DFT results

Ti(CH3)Cl3 on Al-terminated Al3Ti(110) with 10.0 Cl atoms per nm² preadsorbed (1.4 nm² surface supercell) was studied in rev-vdW-DF2 (remark: the surface itself rearranges; an adsorbed state may be short-lived; the layer has a lower arrangement that the search missed; may include a further rebuilding of the surface), where its Ti-C bond length within the adsorbate equals 2.04 Å, its C-H bond length within the adsorbate equals 1.10 Å and its Ti-Cl bond length within the adsorbate equals 2.20 Å.